Computed values

When ZrGeSiN4 (Imma) (+0.5% biaxial strain in the (001) plane) is calculated with DFT (r2SCAN), the unit-cell edge length a is 5.985 Å, the cell length b is 6.001 Å, the unit cell dimension c is 8.406 Å, the theoretical density is 5.455 g/cc, the mean nearest-neighbour (NN) spacing is 1.892 Å and the d_min(N–first shell) is 1.756 Å. We ran optB86b-vdW on La2AgHg (Fm-3m) and found that its formation energy per atom is -0.41 eV per atom. When SbNSe (P2_1/c) (+1% isotropic strain within the (001) plane) is calculated with r2SCAN+D3(BJ), the computed minimum direct energy gap is 1.393 eV. When FeIn2 (Fddd) (fixed OsIn2 cell) is calculated with DFT (PBEsol), the net magnetization is 0.60 Bohr magnetons per atom. We ran DFT (r2SCAN) on Ti3NbCN2 (Imm2) and found that its V/N is 11.4 Å³ per atom. We ran r2SCAN+SOC on Mo4AuGeC2 (P-6m2) (-0.8% uniaxial strain along [11-20]) and found that its density of states within about 0.2 eV of the Fermi energy is 0.541 states/eV per atom. When C6H7IO3 (P1) is calculated with HSE06+D3, the computed minimum direct energy gap is 5.406 eV. When Pb2Ti3O8 (C2/m) is calculated with DFT (LDA), the computed minimum direct energy gap is 1.766 eV. We ran PET-OMAD-S (machine-learned potential) on IrRh6Cd (P4/mmm) (remark: without LO-TO splitting) and found that its highest Γ-point phonon frequency is 239 cm-1. When ε-Ni3N is calculated with PBEsol+DMFT, the largest local d moment surviving at long times in the paramagnet is 0.089 μB, the largest instantaneous d-shell magnetic moment is 1.073 μB and the effective mass enhancement is 1.547. We ran vdW-DF-cx on VMoNi4 (Pmmn) (remark: doubtful: it includes the strain energy of another functional's geometry) and found that its formation energy per atom is -0.19 eV per atom. We ran MACE-MPA-0 (machine-learned potential) on Ca2NiGe2 (C2/m) and found that its isotropic shear modulus μ (Hill approximation) is 33.15 GPa, its polycrystalline Young's modulus (Hill) is 82.48 GPa, its Hill-averaged Poisson ratio is 0.244, its longitudinal wave speed c_L in a polycrystal is 4.673 km s⁻¹, its polycrystalline shear wave velocity is 2.720 km s⁻¹ and its θ_D from elastic constants is 325.3 K. We ran hybrid DFT (HSE06) on ordered CoAl0.5In0.5O4 (P-1) (ferromagnetic order) and found that its net magnetization is 0.33 Bohr magnetons per atom. When Sr2Pd4As3Pb (P-4m2) (-1.5% isotropic strain within the (110) plane) is calculated with DFT (r2SCAN), the V/N is 20.9 Å³ per atom. We ran DFT (r2SCAN) on Sr3Sc2Cr2As2O5 (I4/mmm) and found that its computed energy gap is 0.00 eV. When SrPbTe2 (P4/mmm) is calculated with hybrid DFT (HSE06), the computed minimum direct energy gap is 1.521 eV.